Computed values

PBEsol predicts that W2IrNi intermetallic (Pmm2) (uniaxial strain ∥ [100]: +3%) (remark: without LO-TO splitting) has a top zone-centre optical mode of 228 cm⁻¹.